Calculations on the band of the antisymmetric C-H stretch of CH2 bonded to C and N (the lower in wavenumber of 2 such; one mode per cell) at the reacting site after the step O-H* + Hf(NEtMe)4 → O-Hf(NEtMe)3* + HNEtMe on α-cristobalite SiO2(101) with 4.9 single silanols per nm² (1.6 nm² cell) with rev-vdW-DF2 (remark: not checked against measurements; the product may have lower forms) yield an IR band intensity per simulation cell (electric field along the surface normal) of 4.3 km/mol. With PBEsol, we obtain for the band of the bend of GeH bonded to three Si (2 modes per cell) at the reacting site before the step H* + H* → H2(g) (at the two atoms of one dimer (Si-H and Ge-H)) on 2×1 Si(001) surface (clean except at the reaction site) (2.4 nm² cell) (remark: not checked against measurements) an IR band intensity per simulation cell (electric field along the surface normal) of 0.1 km/mol. With PBEsol, we obtain for the band of the antisymmetric C-H stretch of CH2 bonded to two C (mixed with the antisymmetric C-H stretch of CH2 bonded to C and Si; antisymmetric C-H stretch of CH3 bonded to C; one mode per cell) at the reacting site after the step N-H* + Si(nPr)Cl3 → N-Si(nPr)Cl2* + HCl on β-Si3N4(0001) functionalized with NH2 at 6.0/nm² and NH at 6.0/nm² (1.5 nm² cell) (remark: not checked against measurements; the product may have lower forms) an IR band intensity per simulation cell (electric field along the surface normal) of 1.0 km/mol.